Simulation summary

Crystal & System & Functional & Remark & Result \\
\hline
N2O(ads) → N2(ads) + O(ads) on Ru(0001) at a CO precoverage of 7.9 nm⁻² & surface cell area 1.02 nm² & optB88-vdW//rev-vdW-DF2 & the same calculation in rev-vdW-DF2 missed its lab check on clean surfaces' barriers & activation energy (Ea) relative to the adsorbed reactant state 0.30 eV; reverse activation energy relative to the separately adsorbed products 2.95 eV; ETS − E(gas-phase reactant) -0.48 eV; ETS(covered) − ETS(clean), both relative to the gas phase 0.69 eV \\
reaction MoH2(cyclo[C(CH2CH2)CHCHCHCH])(EtCp)* → MoH2(EtCp)* + cyclo[C(CH2CH2)CHCHCHCH]* on Mo(110) & - & rev-vdW-DF2 & this method missed its lab check & activation energy (Ea) relative to the adsorbed reactant state 0.31 eV \\